formula & symmetry & theory & remark & result \\
\hline
BaLu3 & P4/mmm & r²SCAN & doubtful & lattice constant c 10.93 Å \\
Hg3ZnSeTe3 & Pm & HSE03 & - & theoretical band gap 0.00 eV \\
Ge1 S1 Se1 & P2/m & rVV10 & - & volume 22.1 Å³/atom \\
Cl6 Cs1 Ge1 Sb1 & P312 & r²SCAN & - & volume 36.1 Å³/atom \\